Calculated properties

rev-vdW-DF2 run on PdNiSi₂ (001) (P2₁/m), 17.5 Å thick finished: calculated band gap = 0.00 eV